Within HSE06 + spin-orbit coupling, electrons in filled skutterudite Ru4ThP12 is found to have a thermoelectric power (TEP) at room temperature with doping of 1e+18 per cubic centimetre of -686 μV K⁻¹, a thermoelectric power (TEP) at room temperature with doping of 1e+19 per cubic centimetre of -491 μV K⁻¹, a thermoelectric power (TEP) at room temperature with doping of 1e+20 per cubic centimetre of -299 μV K⁻¹ and a thermoelectric power (TEP) at room temperature with doping of 1e+21 per cubic centimetre of -131 μV K⁻¹.
Within HSE06 + spin-orbit coupling, electrons in CdPb2O2Cl2 (space group C2/m, monoclinic) is found to have a thermoelectric power (TEP) at room temperature with doping of 1e+18 per cubic centimetre of -479 μV K⁻¹, a thermoelectric power (TEP) at room temperature with doping of 1e+19 per cubic centimetre of -284 μV K⁻¹, a thermoelectric power (TEP) at room temperature with doping of 1e+20 per cubic centimetre of -112 μV K⁻¹ and a thermoelectric power (TEP) at room temperature with doping of 1e+21 per cubic centimetre of -21 μV K⁻¹.
Within HSE06 + spin-orbit coupling, holes in Al2BaTe4 (space group Cccm, orthorhombic) is found to have a thermoelectric power (TEP) at room temperature with doping of 1e+18 per cubic centimetre of 497 μV K⁻¹, a thermoelectric power (TEP) at room temperature with doping of 1e+19 per cubic centimetre of 307 μV K⁻¹, a thermoelectric power (TEP) at room temperature with doping of 1e+20 per cubic centimetre of 148 μV K⁻¹ and a thermoelectric power (TEP) at room temperature with doping of 1e+21 per cubic centimetre of 45 μV K⁻¹.
Holes in Nd2HgO4 (space group C2/m) was studied in r²SCAN + spin-orbit coupling, where its thermoelectric power (TEP) at room temperature with doping of 1e+18 per cubic centimetre equals 753 μV K⁻¹, its thermoelectric power (TEP) at room temperature with doping of 1e+19 per cubic centimetre equals 554 μV K⁻¹, its thermoelectric power (TEP) at room temperature with doping of 1e+20 per cubic centimetre equals 356 μV K⁻¹ and its thermoelectric power (TEP) at room temperature with doping of 1e+21 per cubic centimetre equals 161 μV K⁻¹.